DFT results

YbAgSe2 (P212121); HSE06 hybrid DFT; calculated smallest direct band-gap energy E_g,dir: 0.74 eV
SrCa3Pd (Pmn21); r2SCAN+rVV10; real part of the relative permittivity at 633 nm: -9.1; imaginary part of the relative permittivity at 633 nm: 5.0
Rb3VTe3Se (R3m); r2SCAN+rVV10; absolute value of the nuclear quadrupole coupling constant of vanadium: 0.526 MHz; highest zero-field quadrupole resonance frequency of the V nuclei: 0.113 MHz; principal EFG component V_zz at the Te site: 10.8 ×10²¹ V/m²; quadrupole asymmetry parameter for tellurium: 0.49; principal EFG component V_zz at the Se site: 0.97 ×10²¹ V/m²; quadrupole asymmetry parameter for selenium: 0.00
HfTaMo (Amm2); r2SCAN meta-GGA; ε_2 at 0.5 eV excluding the intraband (Drude) term: 83; ε_2 at 0.75 eV excluding the intraband (Drude) term: 58; ε_2 at 1 eV excluding the intraband (Drude) term: 45; ε_2 at 1.25 eV excluding the intraband (Drude) term: 39; ε_2 at 1.5 eV excluding the intraband (Drude) term: 37; ε_2 at 2 eV excluding the intraband (Drude) term: 31
Ti5Mn4Ga (P4/mmm); r2SCAN meta-GGA; bulk elastic modulus: 105 GPa
KNaBeCl4 (P21/m); r2SCAN+rVV10; average partial charge on potassium by Bader partitioning: 0.87 e; average partial charge on sodium by Bader partitioning: 0.89 e; average partial charge on beryllium by Bader partitioning: 1.72 e; average partial charge on chlorine by Bader partitioning: -0.87 e
Hf5MoFe4 (P4/mmm); r2SCAN meta-GGA; net magnetic moment μ: 0.00 μB/atom
V2RhC (R-3m); r2SCAN meta-GGA; ε_2 at 3 eV excluding the intraband (Drude) term: 19; ε_2 at 5 eV excluding the intraband (Drude) term: 13